DFT results

## ScTi$_{3}$Mo$_{2}$C$_{6}$ (R$\bar{3}$m, no. 166)
r²SCAN results
magnetic moment per atom: 0.00 μ_B/atom

## Fe$_{3}$Ge$_{2}$O$_{8}$ (Pnnm, no. 58)
r2SCAN+U results
formation enthalpy: -1.72 eV atom⁻¹

## MgHf$_{2}$CoNi$_{2}$Sb$_{3}$ (P3m1, no. 156), gap: HSE06, wavelength: 365, period: 100, width: 30, height: 200
Meep, on r2SCAN with the gap of HSE06 results
remark: a lower bound
wire grid polarizer contrast ratio at 365 nm: 67.0 dB

## rock-salt TaC (Fm-3m)
r²SCAN results
formation enthalpy: -0.68 eV atom⁻¹
measured: formation enthalpy -34 kcal/mol (298 K)

## Hg$_{2}$TaNbO$_{6}$ (P1, no. 1)
HSE results
calculated minimum vertical gap between the valence and conduction bands: 4.17 eV
calculated band gap with SOC: 3.77 eV
density ρ: 7.06 g/cc
decomposition energy (negative if stable): 10 meV per atom

## IrVO$_{4}$ (I4$_{1}$md, no. 109)
r2SCAN+U results
largest site-resolved magnetic moment: 0.82 μB
saturation magnetisation μ_0M_s: 0.00 T
Fermi-level spin polarization magnitude: 70 %
min(E$_{non}$-FM) − E$_{FM}$: -96 meV per magnetic atom

## Ti$_{3}$N$_{2}$S$_{2}$ (R$\bar{3}$m, no. 166)
r²SCAN results
formation enthalpy: -1.64 eV atom⁻¹

## WTe7O24 (P-1)
r²SCAN results
magnetic moment per atom: 0.00 μ_B/atom

## 2H β-gallium monoselenide
r2SCAN with independent particles and HSE06's gap results
difference in optical absorption threshold between polarizations: 1.39 eV
electronic contribution to the relative permittivity at the independent-particle level: 7.45
theoretical maximum solar cell efficiency for a film 500 nm thick: 18.2 %
absorption coefficient at 589 nm: 1.10 per μm
measured: electronic permittivity 7.44 (hexagonal, in the basal plane)

## zinc-blende indium monophosphide
r²SCAN results
modulus of rigidity (G): 34 GPa
Young's modulus E: 88 GPa
measured: shear modulus 36.5 GPa (zincblende, isotropic polycrystal average), Young's modulus 92 GPa (zincblende, single crystal, 300 K, any direction within (111) plane, derived from measured elastic constants, ultrasound velocity)

## Li$_{3}$CuS$_{8}$ (R$\bar{3}$, no. 148)
r²SCAN results
ρλ: 17.5 10⁻¹⁶ Ω m²
minimum ρλ over the transport axes: 17.4 10⁻¹⁶ Ω m²
highest ρλ among the transport axes: 17.5 10⁻¹⁶ Ω m²
degree of current spin polarization (negative when minority-spin dominated): 0.00 %

## TiVON (P4/mmm)
r²SCAN results
largest site-resolved magnetic moment: 1.78 μB
saturation magnetisation μ_0M_s: 0.00 T
Fermi-level spin polarization magnitude: 0.00 %
min(E$_{non}$-FM) − E$_{FM}$: -147 meV per magnetic atom

## Ni5O4S (P63/mmc)
harmonic phonons (r2SCAN, with PBEsol+U's Born charges) results
min. optical phonon freq. at Γ (DFT-r2SCAN, neg. if imag.): 50 1/cm
highest zone-centre mode frequency from r²SCAN, neglecting LO–TO splitting: 508 1/cm
minimum r2SCAN phonon frequency at cell-doubling zone-boundary points (negative if imaginary): 26 1/cm
largest imaginary phonon frequency (r2SCAN, given as negative, 0 if none): 0 1/cm
maximum phonon frequency (r2SCAN): 526 1/cm
mean vibrational frequency from the r²SCAN functional: 281 1/cm

## V$_{3}$(BO$_{3}$)$_{2}$ (Pnnm, no. 58), temperature: 300
Boltzmann equation in r2SCAN+U results
remark: without scattering by spins
isotropically averaged lattice contribution to the thermal conductivity at 300 K (DFT+U, r2SCAN functional): 17.0 W m⁻¹ K⁻¹
lowest directional κ$_{L}$ at 300 K (r2SCAN+U, phonon BTE): 16.01 W m⁻¹ K⁻¹
κ$_{lat}$ anisotropy ratio (max/min) at 300 K from BTE calculations using r2SCAN with a Hubbard U correction: 1.14

## lithium tetraiodozincate (Li$_{2}$ZnI$_{4}$) (Fd$\bar{3}$m, no. 227)
r2SCAN+rVV10 results
magnetic moment per atom: 0.00 μ_B/atom

## GaAlP$_{2}$ (P$\bar{4}$m2, no. 115)
TASK results
calculated difference between the minimum direct gap and the fundamental gap with the TASK functional: 0.22 eV